## V_Si close to the interface between nitrided SiO2 and the polar faces of 4H-SiC, 5.8 Å into the 4H-SiC from interface 1, the Si face, (0001), of 4H-SiC against nitrided SiO2, at a site bonded to 4 C
HISS results
remark: one site in one model; the same calculation in HSE06 missed its lab check
effective electron correlation energy, U_eff, of the defect in charge state -2: 1.04 eV

## interstitial H near the interface of HfO2/SiO2 on Si(110), 1.2 Å into the Si from interface 1, the upper (110) face of Si against SiO2, bonded to 1 O at charge +1, bonded to 1 Si at charge -1
HISS results
remark: one site in one model; its depth differs with its charge; the same calculation in HSE06 missed its lab check
effective electron correlation energy, U_eff, of the defect in charge state 0: 0.15 eV

## As on the Ga site near the interface of Al2O3 on As-terminated In0.5Ga0.5As(001), in In0.5Ga0.5As, 5.4 Å off interface 2, lower face (001) of In0.5Ga0.5As terminated by As against Al2O3, bonded to 4 As
HISS results
remark: one site in one model; the same calculation in HSE06 missed its lab check
effective electron correlation energy, U_eff, of the defect in charge state +1: 0.29 eV
effective electron correlation energy, U_eff, of the defect in charge state 0: 0.75 eV

## interstitial O in a-InGaZnO4 cooled at a rate of 270 K ps⁻¹, site adopting a peroxide structure at charge 0, where one O sits 1.98 and 2.12 Å from two Ga and the other 2.09 and 2.22 Å from two In
HSE06 results
remark: a learned potential made the glass; not checked against measurements, and a related check on crystals missed; a single hole may be bound too weakly; one site in one model; includes a lasting rearrangement of the glass; a lower form of another sort isn't counted
effective correlation energy U: -1.19 eV

## substitutional Zr on an Al site near the amorphous ZrO2/amorphous Al2O3 interface, layer: amorphous Al2O3, distance from interface 1: 0.8 Å, bonded atoms: 5 O
TASK results
remark: one site in one model; includes a wider rearrangement of the stack; not converged with the cell's size; the same calculation in HSE06 missed its lab check
effective electron correlation energy, U_eff, of the defect in charge state 0: -0.10 eV

## interstitial O near the a-Hf0.5Zr0.5O2/a-SiO2 interface, on the a-Hf0.5Zr0.5O2 side, 5.8 Å from interface 2, bonds: 2 O at charge +2, 1 Hf and 2 Zr at charge -2
HSE06 results
remark: one site in one model; the defect moves or rebonds away from this site; not converged with the cell's size; its depth differs with its charge; this method missed its lab check
effective electron correlation energy, U_eff, of the defect in charge state -1: -1.26 eV

## oxygen vacancy near the interface between a HfO2/SiO2 stack and Si0.75Ge0.25(001) strained to the silicon lattice, a-SiO2, 1.3 Å from interface 1 = upper Si0.75Ge0.25(001) surface in contact with SiO2, 2×Si coordination
HSE06 results
remark: one site in one model; not converged with the cell's size; this method missed its lab check
effective electron correlation energy, U_eff, of the defect in charge state +1: -1.36 eV

## In on the P site near the interface of Al2O3 on In-terminated InP(001), 7.8 Å into the InP from interface 2, the lower cation-terminated (001) face of InP against Al2O3, at a site bonded to 4 In
TASK results
remark: one site in one model; includes a wider rearrangement of the stack; its depth differs with its charge; the same calculation in HSE06 missed its lab check
effective electron correlation energy, U_eff, of the defect in charge state +3: -0.21 eV

## O interstitial near the Si2N2O–Si(001) interface, 4.4 Å from interface 1 in a-Si2N2O, bonded to 2 Si for q = 0 and to 3 Si for q = -2
HSE06 results
remark: one site in one model; includes a wider rearrangement of the stack; not converged with the cell's size; this method missed its lab check
effective electron correlation energy, U_eff, of the defect in charge state -1: -2.33 eV

## V_O near the a-SiO2/β-Ga2O3(-201) interface, layer: amorphous SiO2, distance from interface 2: 1.3 Å, bonded atoms: 2 Si
HISS results
remark: one site in one model; the same calculation in HSE06 missed its lab check
effective electron correlation energy, U_eff, of the defect in charge state +1: -0.67 eV

## Si vacancy near the interface of nitrided SiO2 on Si(110), d = 2.7 Å into Si from interface 1, 4 bonded Si neighbours
HISS results
remark: one site in one model; a nearby site is lower; a lower state of another sort isn't counted; the defect moves or rebonds away from this site; includes a wider rearrangement of the stack; its rebonding leaves an atom further out short of a bond; the same calculation in HSE06 missed its lab check
effective electron correlation energy, U_eff, of the defect in charge state -1: -0.21 eV

## substitutional Si on an Hf site near the amorphous HfO2/amorphous SiO2 interface, layer: amorphous HfO2, distance from interface 2: 0.3 Å, bonded atoms: 7 O
HSE06 results
remark: one site in one model; not converged with the cell's size; this method missed its lab check
effective electron correlation energy, U_eff, of the defect in charge state 0: 4.76 eV
effective electron correlation energy, U_eff, of the defect in charge state -1: -0.72 eV

## V_Si near the interface of Hf0.5Zr0.5O2 over SiO2 on Si(001), in Si, 1.7 Å from interface 1 (upper Si(001) face in contact with SiO2), site coordinated by 4 Si
HISS results
remark: one site in one model; a nearby site is lower; a lower state of another sort isn't counted; the defect moves or rebonds away from this site; includes a wider rearrangement of the stack; the same calculation in HSE06 missed its lab check
effective electron correlation energy, U_eff, of the defect in charge state +1: 0.15 eV
effective electron correlation energy, U_eff, of the defect in charge state 0: 1.36 eV

## O vacancy close to the Ge(001)/GeO2 interface, layer: amorphous GeO2, distance from interface 1: 0.4 Å, bonded atoms: 2 Ge
TASK results
remark: one site in one model; not converged with the cell's size; the same calculation in HSE06 missed its lab check
effective electron correlation energy, U_eff, of the defect in charge state +1: -0.21 eV

## interstitial Cu near the interface of SiO2 on Si3N4, 0.5 Å into the amorphous SiO2 from interface 2, bonded to 2 N + 2 O at charge +2, bonded to 1 N + 1 O + 2 Si at charge -1
HISS results
remark: one site in one model; not converged with the cell's size; its depth differs with its charge; the same calculation in HSE06 missed its lab check
effective electron correlation energy, U_eff, of the defect in charge state 0: -0.84 eV

## Ga_Si near the SiO2/Al0.25Ga0.75N polar-face interfaces, Al0.25Ga0.75N(000-1)/a-SiO2, N face, interface 2, 5.8 Å into a-SiO2, site coordinated by 4 O
r2SCAN results
remark: one site in one model; includes a wider rearrangement of the stack; involves a charge at which the stack's own anions bond to each other; not converged with the cell's size; the same calculation in HSE06 missed its lab check
effective electron correlation energy, U_eff, of the defect in charge state +1: -0.14 eV